r²SCAN gives orthorhombic LaPd7Zn5 (Imm2) a number of 5d electrons per lanthanum atom in filled states of 2.2, a centre of gravity of the occupied La 5d states with respect to the Fermi energy of -3.09 eV, a number of 4f electrons per lanthanum atom in filled states of 0.2, a centre of gravity of the occupied La 4f states with respect to the Fermi energy of -2.27 eV, a number of 4d electrons per palladium atom in filled states of 9.5 and a centre of gravity of the occupied Pd 4d states with respect to the Fermi energy of -2.89 eV.
r²SCAN+rVV10 shifted to the HSE06 gap gives C5H12ClNO2 (P21) a direct absorption onset at α = 1 μm⁻¹ of 6.75 eV, a calculated offset of the absorption onset above the band gap of 0.10 eV, a direct absorption onset at α = 10 μm⁻¹ of 8.05 eV, an α_dir(589 nm) of 0.00 per μm and a maximum theoretical PV efficiency for a 0.5-micrometer-thick absorber (direct absorption only) of 0.0 %.
r²SCAN gives cubic AgCuMgSc (F-43m) a reflection dip wavelength λ_dip of 580 nm and a dip reflectivity R_dip of 46 %.
r²SCAN predicts that orthorhombic Co5Fe3 (Fmmm) has an absorption cross section per unit volume of a small sphere in water from 400 to 700 nm of 14 μm²/μm³ and an absorption cross section per unit volume of a small sphere in water from 700 to 1350 nm of 5.7 μm²/μm³.
r²SCAN predicts that monoclinic Np2S6TiTl3 (C2/m) has a nearest-neighbour bond length d(Ti–S) of 2.55 Å, a nearest-neighbour bond length d(Np–S) of 2.77 Å and a nearest-neighbour bond length d(Tl–S) of 3.17 Å.
r²SCAN predicts that Ca2Ir3Zn (R-3m) has an average volume per atom of 17.8 Å3/atom.
r²SCAN predicts that BaGaSn3 (I4mm) has a reflectivity (450 nm) of 66 %, a reflectivity (550 nm) of 61 %, a reflectivity (633 nm) of 60 % and a reflectivity (650 nm) of 60 %.
r²SCAN gives tetragonal CaIn7Pd2 (I4/mmm) (remark: metallic, and in good metals electrons carry most of the heat) a K/G of 2.16, a speed of longitudinal sound waves of 3.73 km s⁻¹, a S-wave velocity VS of 1.99 km s⁻¹, a Debye sound velocity vD of 2.23 km s⁻¹, a ΘD of 233 K and a minimum lattice contribution to the thermal conductivity of 0.53 W m⁻¹ K⁻¹.
r²SCAN+U predicts that Tutton salt K2Ni(SeO4)2·6H2O has an average volume per atom of 10.9 Å3/atom.
r²SCAN+rVV10 gives monoclinic AsCs3O3S (P21/m) a shear modulus of elasticity of 13.6 GPa, an elastic modulus (E) of 35.0 GPa, a Poisson's ratio (μ) of 0.29, a theoretical density of 4.55 g/cm³, a bulk modulus B of 26.7 GPa and a universal anisotropy of 0.25.
HSE06 gives trigonal CoLaO6Tc (P312) a calculated bandgap of 1.74 eV.
r²SCAN predicts that monoclinic Al11PtY (C2/m) has a reflectivity (450 nm) of 74 %, a reflectivity (550 nm) of 76 %, a reflectivity (633 nm) of 78 % and a reflectivity (650 nm) of 78 %.